Computed values

Crystal	System	Method	Remark	Average H–Au ICOHP of added H bonded to 2 Au [eV]	Mean ICOBI per H–Au bond, added H with 2 Au neighbours
initially bare Au(100), after adsorbing 5.9 H per nm²	1.34 nm² cell	r2SCAN+rVV10	from a provisional projection	-2.04	0.28